DFT results

formula, space group, theory, electron Fermi-surface complexity factor calculated with the HSE06 hybrid functional, electron density-of-states effective mass (HSE06) [mₑ], smallest principal electron effective mass (HSE06) [mₑ], largest principal electron effective mass (HSE06) [mₑ], minimum vertical separation between the two lowest conduction bands near the CBM (HSE06) [eV], assured N_v*K* for electrons (HSE06)
CaIn3P3, P3m1, HSE06, 1.0, 0.16, 0.14, 0.17, 0.40, 0.9
trigonal ZnGe2As2S2, P-3m1, "a calculation of masses (PBEsol's bands fitted to HSE06's, without spin-orbit coupling)", 8.2, 1.22, 0.26, 0.44, 0.70, 8.2
hexagonal ScHSe, P-6m2, "a calculation of masses (PBEsol's bands fitted to HSE06's, with spin-orbit coupling)", 1.4, 1.08, 0.69, 2.10, 0.02, 1.4
trigonal tungsten sulfoselenide, P-3m1, "a calculation of masses (PBEsol's bands fitted to HSE06's, with spin-orbit coupling)", 5.9, 2.01, 0.57, 0.63, 0.04, 5.8
2H-MoSeS, P63mc, "a calculation of masses (PBEsol's bands fitted to HSE06's, with spin-orbit coupling)", 8.6, 3.00, 0.55, 1.74, 0.02, 5.1
rhombohedral LiSi6S, R-3m, "a calculation of masses (PBEsol's bands fitted to HSE06's, without spin-orbit coupling)", 13.9, 2.07, 0.25, 3.69, 0.19, 13.9
tetragonal Sr2ZnN2, I4/mmm, HSE06, 1.1, 0.40, 0.21, 0.61, 1.48, 1.1
trigonal MgGe2As2S2, P-3m1, "a calculation of masses (PBEsol's bands fitted to HSE06's, without spin-orbit coupling)", 8.3, 1.29, 0.26, 0.56, 0.61, 8.3
SrCd2P2, P-3m1, "a calculation of masses (PBEsol's bands fitted to HSE06's, without spin-orbit coupling)", 0.9, 0.13, 0.13, 0.17, 0.15, 0.9